Computed values

According to B2GP-PLYP-D3(BJ)//ωB97X-D3(BJ), gaseous TaF5(PMe3) (name: pentafluoro(trimethylphosphine)tantalum) (remark: not checked against measurements) has an ionisation energy (vertical) of 10.25 eV, an adiabatic ionization potential (cation consists of loosely bound fragments) of 8.76 eV, an adiabatic electron affinity (EA_a) of 0.49 eV and a VDE (anion) of 1.23 eV. At the r²SCAN-D4//ωB97X-D3(BJ) level, gaseous SiH2BrI (name: bromoiodosilane) (remark: this method's mean absolute error is over its lab check's limit) shows an ionisation energy (vertical) of 9.66 eV. At the r²SCAN-D4//ωB97X-D3(BJ) level, gaseous GeCl(OH) (name: chloro(hydroxo)germanium) (remark: not checked against measurements) shows an ionisation energy (vertical) of 10.42 eV, a first adiabatic ionization energy of 9.83 eV, an electron affinity at the fixed neutral geometry of 0.59 eV, an adiabatic electron affinity (EA_a) of 0.87 eV and a VDE (anion) of 1.05 eV. At the r²SCAN-D4//ωB97X-D3(BJ) level, gaseous TeF4 (name: tellurium tetrafluoride) (remark: not checked against measurements) shows an ionisation energy (vertical) of 12.35 eV, a first adiabatic ionization energy of 11.94 eV, an electron affinity at the fixed neutral geometry of 0.85 eV and a VDE (anion) of 3.98 eV. At the ωB97M-V//ωB97X-D3(BJ) level, gaseous BMe3(NMe3) (name: trimethyl(trimethylamine)boron) (remark: not checked against measurements) shows an ionisation energy (vertical) of 9.36 eV and a first adiabatic ionization energy of 8.13 eV. At the ωB97M-V//ωB97X-D3(BJ) level, gaseous Ir(O)H (name: hydridooxoiridium) (remark: not checked against measurements) shows an ionisation energy (vertical) of 9.37 eV, a first adiabatic ionization energy of 9.34 eV, an electron affinity at the fixed neutral geometry of 1.84 eV, an adiabatic electron affinity (EA_a) of 2.07 eV and a VDE (anion) of 2.21 eV. According to B2GP-PLYP-D3(BJ)//ωB97X-D3(BJ), gaseous SnH(OH)3 (name: hydridotrihydroxotin) (remark: not checked against measurements) has an ionisation energy (vertical) of 11.15 eV, a first adiabatic ionization energy of 10.41 eV, an adiabatic electron affinity (EA_a) of 0.57 eV and a VDE (anion) of 2.10 eV. At the ωB97M-V//ωB97X-D3(BJ) level, gaseous Mo(CO)4(OH2) (name: aquatetracarbonylmolybdenum) (remark: not checked against measurements) shows an ionisation energy (vertical) of 7.52 eV, an electron affinity at the fixed neutral geometry of 0.67 eV, an adiabatic electron affinity (EA_a) of 1.02 eV and a VDE (anion) of 1.48 eV. According to CCSD(T)//ωB97X-D3(BJ), gaseous AlCl(NEt2) (name: chloro(diethylamido)aluminium) (remark: not checked against measurements) has an ionisation energy (vertical) of 7.77 eV, a first adiabatic ionization energy of 6.47 eV, an electron affinity at the fixed neutral geometry of 1.19 eV, an adiabatic electron affinity (EA_a) of 1.82 eV and a VDE (anion) of 2.24 eV. According to r²SCAN-D4//ωB97X-D3(BJ), gaseous RuH2Cl (name: chlorodihydridoruthenium) (remark: not checked against measurements; a species has a lower, rearranged form) has an ionisation energy (vertical) of 8.59 eV, an electron affinity at the fixed neutral geometry of 1.34 eV and an adiabatic electron affinity (EA_a) of 2.28 eV. According to CCSD(T)//ωB97X-D3(BJ), gaseous ScO(OH) (name: hydroxooxoscandium) (remark: not checked against measurements) has an ionisation energy (vertical) of 9.67 eV, a first adiabatic ionization energy of 8.90 eV, an electron affinity at the fixed neutral geometry of 0.95 eV, an adiabatic electron affinity (EA_a) of 1.07 eV and a VDE (anion) of 1.11 eV. According to B2GP-PLYP-D3(BJ)//ωB97X-D3(BJ), gaseous TiF4(OH2) (name: aquatetrafluorotitanium) (remark: not checked against measurements) has an ionisation energy (vertical) of 13.99 eV, an electron affinity at the fixed neutral geometry of 0.28 eV, an adiabatic EA (anion relaxes to weakly associated fragments) of 1.64 eV and a vertical detachment energy of the anion (weakly bound fragments) of 3.14 eV.